Calculated properties

Task: estimate the r2SCAN+rVV10//rev-vdW-DF2 result for the elementary step RuCl4* + Zn* → RuCl3* + ZnCl* on Ru(0001) (remark: the same calculation in rev-vdW-DF2 missed its lab check; the saddle is only one stage's, and another may be higher; a lower path, on which other bonds change too, may exist; DFT didn't follow the whole path).
Answer: E_act vs. separately adsorbed reactants 0.82 eV

Task: estimate the rev-vdW-DF2 result for the reaction NH* + O* → OH* + N* on Mo(111) (remark: this method missed its lab check).
Answer: E_act vs. separately adsorbed reactants 0.59 eV

Q: What does RPBE//rev-vdW-DF2 give for the reaction Rh(cod)(Cp)* + O* → Rh(cyclo[CCH2CH2CHCHCH2CH2CH])(Cp)* + OH* on Rh(211) (cod: 1,5-cyclooctadiene)?
A: The E_act vs. separately adsorbed reactants is 0.90 eV.